Pt2CuAl5 in Pm, No. 6, ε_biax = +3% in the (010) plane by PET-OMAD-S (machine-learned potential) -> strain energy 15.37 meV atom⁻¹, avg. in-plane stress (+ = tension) 5.537 GPa
ScVGe4 in F222, No. 22, ε_biax = -1% in the (010) plane by PET-OMat-S (machine-learned potential) -> strain energy 2.684 meV atom⁻¹, avg. in-plane stress (+ = tension) -2.638 GPa
InAsO4 in P3121, No. 152, ε_biax = +1.6% in the (0001) plane by CHGNet 0.3.0+D3(BJ) (machine-learned potential) -> strain energy 1.496 meV atom⁻¹, avg. in-plane stress (+ = tension) 0.667 GPa
Fe2AsCl, atomically thin sheet, uniaxial strain of +1.6% parallel to the shortest primitive vector, no Poisson relaxation by PET-OMat-S (machine-learned potential) -> strain energy 1.058 meV atom⁻¹, in-plane uniaxial stress (+ tensile, − compressive) 0.687 N/m
Mg3ZnO4 in P-43m, -1.5% biaxial strain in the (001) plane, other dimensions held by rigid-ion Morse (force field) -> strain energy 4.643 meV atom⁻¹, avg. in-plane stress (+ = tension) -4.273 GPa
SnSi2O6 in C2/c, No. 15, ε_biax = +1% in the (100) plane by rigid-ion Morse (force field) -> strain energy 2.065 meV atom⁻¹, avg. in-plane stress (+ = tension) 2.691 GPa
CoAu2Cu3 in P2/m, No. 10, ε_biax = +0.5% in the (001) plane by PET-OMat-S (machine-learned potential) -> strain energy 0.502 meV atom⁻¹, avg. in-plane stress (+ = tension) 1.147 GPa
PdSeS in P21/c, No. 14, +2% [001] uniaxial strain by rev-vdW-DF2 (remark: doubtful) -> strain energy -0.371 meV atom⁻¹
TiO2 in P3221, No. 154, ε_biax = +1.6% in the (0001) plane by DFT (PBE) -> strain energy 1.912 meV atom⁻¹, avg. in-plane stress (+ = tension) 1.093 GPa
hexagonal-diamond Ge, +2.4% equibiaxial strain in (0001), other strain components zero by DFT (PBE) -> strain energy 12.53 meV atom⁻¹, avg. in-plane stress (+ = tension) 3.324 GPa
Cd6S3Se2Te in Cm, No. 8, -1.5% [001] uniaxial strain by PET-OMat-S (machine-learned potential) -> strain energy 0.797 meV atom⁻¹, uniaxial stress (+ tensile, − compressive) -0.578 GPa
YGa3O6 in R3, No. 146, ε_biax = -1% in the (0001) plane by r2SCAN+D3(BJ)-ATM -> strain energy 2.839 meV atom⁻¹, avg. in-plane stress (+ = tension) -4.381 GPa
rutile SnO2 in P42/mnm, No. 136, ε_biax = -3% in the (001) plane by PET-OMat-S (machine-learned potential) -> strain energy 19.66 meV atom⁻¹, avg. in-plane stress (+ = tension) -8.648 GPa
zinc-blende BP in F-43m, +3% uniaxial strain along [111] by PBE+D3(BJ) -> strain energy 12.83 meV atom⁻¹, uniaxial stress (+ tensile, − compressive) 11.83 GPa
Mg2ZnO3 in P-3m1, +2.4% biaxial strain in the (0001) plane by DFT (LDA) -> strain energy 12.46 meV atom⁻¹, avg. in-plane stress (+ = tension) 8.464 GPa
HoAs in Fm-3m, No. 225, ε_biax = +3% in the (110) plane by PET-OMat-S (machine-learned potential) (remark: not the ground state) -> strain energy 19.68 meV atom⁻¹, avg. in-plane stress (+ = tension) 4.187 GPa
cubic perovskite SrTiO3, ε_biax = +2% in the (001) plane by DFT (LDA) -> strain energy 11.08 meV atom⁻¹, avg. in-plane stress (+ = tension) 7.715 GPa
SrAg2Si2 in I4/mmm, No. 139, ε_biax = +2% in the (001) plane by DFT (PBEsol) (remark: doubtful) -> strain energy 5.521 meV atom⁻¹
Ta5NbSb2 in P-4m2, No. 115, +2% equibiaxial strain in (001), other strain components zero by PET-OMAD-S (machine-learned potential) -> strain energy 18.58 meV atom⁻¹, avg. in-plane stress (+ = tension) 7.915 GPa
MnPtTe2 in Pmma, +2% uniaxial strain along [100], other dimensions held by PET-OMat-S (machine-learned potential) -> strain energy 2.675 meV atom⁻¹, uniaxial stress (+ tensile, − compressive) 1.942 GPa
In2AlAs2Sb in Imm2, -2% uniaxial strain along [001] by DFT (LDA) -> strain energy 1.715 meV atom⁻¹, uniaxial stress (+ tensile, − compressive) -0.964 GPa
Mg6SeTe5 in Cmmm, No. 65, +2.4% equibiaxial strain in (001), other strain components zero by DFT (PBEsol) -> strain energy 10.23 meV atom⁻¹, avg. in-plane stress (+ = tension) 2.575 GPa
BaSrTi2O6 in Fm-3m, No. 225, -1.5% [111] uniaxial strain by CHGNet 0.3.0 (machine-learned potential) -> strain energy 2.007 meV atom⁻¹, uniaxial stress (+ tensile, − compressive) -3.345 GPa
InGaTe2 in I222, +2.4% biaxial strain in the (001) plane, other dimensions held by PET-MAD-S 1.6 (machine-learned potential) -> strain energy 6.150 meV atom⁻¹, avg. in-plane stress (+ = tension) 1.265 GPa